Simulation summary

With DFT (r2SCAN), we obtain for t-ZrO2:Y (P42/nmc) with 6.25% Y on the cation sublattice and 1.56% charge-compensating V_O on the O sublattice (Zr30Y2O63 SQS supercell, one configuration, matched to the polar phase's (111) plane at -3% biaxial strain, own lowest-energy orientation) (remark: the same calculation in r2SCAN+rVV10 missed its lab check; the tetragonal cell is distorted, and is tetragonal only on average) a film energy relative to the polar orthorhombic phase (Pca2_1) film of -43.6 meV per formula unit.